formula, method, remark, result
gas-phase oxidative addition NbCp(CO)3 + NH3 → NbH(NH2)Cp(CO)3, ωB97M-V//ωB97X-D3(BJ), this method missed its lab check on transition metals' reaction enthalpies, Gibbs free energy of the products relative to the reactants at 100 °C and 1 bar 9.6 kJ/mol; Gibbs free energy of the products relative to the reactants at 200 °C and 1 bar 24.2 kJ/mol
gas-phase protolysis Pt(CH3)3Cp + HCOOH → Pt(HCOO)(CH3)2Cp + CH4, ωB97M-V//ωB97X-D3(BJ), this method missed its lab check on transition metals' reaction enthalpies, Gibbs free energy of the products relative to the reactants at 100 °C and 1 bar -10.3 kJ/mol; Gibbs free energy of the products relative to the reactants at 200 °C and 1 bar -5.7 kJ/mol; Gibbs free energy of the products relative to the reactants at 300 °C and 1 bar -1.1 kJ/mol; Gibbs free energy of the products relative to the reactants at 400 °C and 1 bar 3.5 kJ/mol